Simulation summary

| compound | symmetry | system | functional | remark | result |
|---|---|---|---|---|---|
| Hg2Mg4SeTe5 | P3m1 | -0.8% uniaxial strain along [11-20] | r²SCAN | without LO-TO splitting | highest zone-center phonon 300 cm⁻¹ |
| BaAuZn2Sn | I4mm | - | LAK | - | density of states within about 0.2 eV of the Fermi level 0.364 states/eV per atom |
| CaZrF6 | C2/m | - | DSH | - | theoretical smallest direct gap 14.05 eV |
| Cs2SrRuO6 | Fm-3m | - | LDA | - | Poisson's ratio (Hill average) 0.288; longitudinal speed of sound in a polycrystal 5.051 km/s; transverse speed of sound in a polycrystal 2.756 km/s; elastic Debye temperature 365.1 K |